ordered Mg0.5Zn0.5O [Pmc2_1, No. 26], Ni_Zn, chemically ordered alloy; HSE06 (remark: this method missed its lab check on levels); ZPL (e⁻ capture at q = +1) 2.39 eV; Franck–Condon relaxation energy on electron trapping by the +1 charge state 1.15 eV; average vibrational quantum for electron capture by a centre of charge +1 77 meV; lower bound on the Huang–Rhys factor S for electron capture in charge state +1 14.9; classical nonradiative multiphonon (NMP) barrier for electron capture in charge state +1 0.33 eV; emission peak energy for radiative electron capture in charge state +1 1.23 eV
ordered Mg0.75Cd0.25Te [P-43m, No. 215], Si_i, chemically ordered alloy; HSE06 (remark: a lower state may be missing; a charge may not be stable; this method missed its lab check on levels); zero-phonon line for hole capture in charge state 0 1.43 eV; reorganisation energy λ for hole capture by a centre of charge 0 0.45 eV; average phonon energy for hole capture in charge state 0 24 meV; lower-bound Huang-Rhys factor for capture of a hole by the defect with charge 0 18.7; crossing-point barrier for nonradiative multiphonon hole capture by the center in charge state 0 0.54 eV; luminescence band maximum for radiative capture of a hole by the defect with charge 0 0.98 eV
LiNbO3-type LiTaO3, Br_O; r²SCAN with HSE06 band edges (remark: this method missed its lab check on levels); ZPL (e⁻ capture at q = +3) 3.87 eV; Franck–Condon relaxation energy on electron trapping by the +3 charge state 2.38 eV; average vibrational quantum for electron capture by a centre of charge +3 58 meV; lower bound on the Huang–Rhys factor S for electron capture in charge state +3 41.3; classical nonradiative multiphonon (NMP) barrier for electron capture in charge state +3 0.23 eV; photoluminescence linewidth at 300 K for recombination of a conduction-band electron with the defect in charge state +3 0.97 eV
Pb2ZrTiO6 [R3m, No. 160], Fe_i; HSE06 (remark: a lower state may be missing; this method missed its lab check on levels); ZPL (e⁻ capture at q = +3) 2.12 eV; Franck–Condon relaxation energy on electron trapping by the +3 charge state 1.30 eV; average vibrational quantum for electron capture by a centre of charge +3 74 meV; lower bound on the Huang–Rhys factor S for electron capture in charge state +3 17.6; classical nonradiative multiphonon (NMP) barrier for electron capture in charge state +3 0.13 eV; emission peak energy for radiative electron capture in charge state +3 0.82 eV